Calculated properties

PET-OMAD-S (machine-learned potential) gives IrPtSi2 (Pmc21, no. 26) a G_VRH of 83.74 GPa and an E_VRH of 220.8 GPa.
PET-OMat-S (machine-learned potential) predicts that Zn2Cd2SSeTe2 (Pm) has a G_VRH of 18.58 GPa, an E_VRH of 48.89 GPa, an ω_max(Γ) of the simulation cell of 271.6 cm-1, a mixing energy relative to Cd4SSeTe2 and Zn4SSeTe2 in the R3m structure of 11.59 meV/atom, a Poisson's ratio (Voigt–Reuss–Hill average) of 0.316 and a polycrystalline longitudinal sound velocity of 3.636 km/s.
PET-OMat-S (machine-learned potential) predicts that Hf5Zr2N7 (R-3m, no. 166) has a G_VRH of 134.8 GPa, an E_VRH of 342.0 GPa, an elastic stiffness c11 of 417.8 GPa, an elastic stiffness c12 of 148.6 GPa, an elastic stiffness c13 of 176.0 GPa and an elastic stiffness c33 of 380.7 GPa.
LDA+SOC predicts that WMoSe2S2 (P3m1) has a G_VRH of 44.86 GPa, an E_VRH of 107.2 GPa and a Poisson's ratio (Voigt–Reuss–Hill average) of 0.196.